DFT results

r2SCAN predicts that SnTaLa [P4/nmm, #129] has an absorption of a small sphere in water (400 to 700 nm) of 14 μm²/μm³ and an absorption of a small sphere in water (700 to 1350 nm) of 4.5 μm²/μm³.

r2SCAN predicts that SrGeO3 [P2_1/c, #14] has a distance to the next valence band of 0.00 eV.

r²SCAN+U+rVV10 shifted to the HSE06 gap predicts that VPbK2Cl8 [P2/m, #10] has a theoretical onset above band gap of 0.13 eV, an onset of direct absorption at 10 per μm of 2.33 eV, a direct absorption at 589 nm of 0.78 per μm and an efficiency of an ideal solar cell 0.5 μm thick by direct absorption of 24.1 %.

r2SCAN gives ZnFe2Mn [P4/mmm, #123] a magnetic moment of 2.22 μB/atom.

r²SCAN shifted to the HSE06 gap predicts that K2NF7 [P-1] has an onset of direct absorption at 1 per μm of 4.60 eV, a theoretical onset above band gap of 0.08 eV, an onset of direct absorption at 10 per μm of 5.04 eV, a direct absorption at 589 nm of 0.00 per μm and an efficiency of an ideal solar cell 0.5 μm thick by direct absorption of 0.0 %.

r2SCAN gives NiSiTe [Pca21] an interband ε2 (0.5 eV) of 7.5, an interband ε2 (0.75 eV) of 8.0, an interband ε2 (1 eV) of 20, an interband ε2 (1.25 eV) of 28, an interband ε2 (1.5 eV) of 34 and an interband ε2 (2 eV) of 37.

r2SCAN predicts that CuBa2TeO6 [I4/mmm, #139] has an electron effective mass of 2.20 m_e.

r2SCAN gives Zn2Si2As3P [C2, #5] an electron mass (along b) of 0.30 m_e, an electron mass (at 4° from c) of 0.40 m_e and an electron mass (at 4° from the normal to the bc plane) of 0.45 m_e.